Q: What does r2SCAN molecular dynamics give for the recoil ejection of Cl from the surface of initially clean Al(110) surface with Cl at a coverage of 6.7 × 10¹⁴ cm⁻² (one trajectory with 4.793 eV imparted along the outward normal to the topmost atom, Cl, held to the surface by 1 Cl-Al bond, 0.90 nm² surface cell at 0 K)?
A: The upward displacement of the Cl atom at 10.3 fs is 0.51 Å, the upward displacement of the Cl atom at 22.6 fs is 1.04 Å, the upward displacement of the Cl atom at 37.05 fs is 1.57 Å, the upward displacement of the Cl atom at 51.19 fs is 2.02 Å, the upward displacement of the Cl atom at 71.23 fs is 2.55 Å and the upward displacement of the Cl atom at 94.31 fs is 3.07 Å.

Task: estimate the r2SCAN molecular dynamics result for the recoil ejection of Cl from the surface of Si0.5Ge0.5(100)-(2×1) with one H on each dimer atom, then H replaced by Cl at 1.6 per nm² (one trajectory with 4.993 eV imparted along the outward normal to the topmost atom, Cl, held to the surface by 1 Cl-Si bond, 1.22 nm² surface cell at 0 K).
Answer: upward displacement of the Cl atom at 10.19 fs 0.51 Å, upward displacement of the Cl atom at 22.5 fs 1.04 Å, upward displacement of the Cl atom at 35.7 fs 1.51 Å, upward displacement of the Cl atom at 53.3 fs 2.00 Å and upward displacement of the Cl atom at 77.5 fs 2.53 Å